First-principles data

* MgHgZn3Te5 [No. 44]: WC mean electron effective mass 0.08 electron masses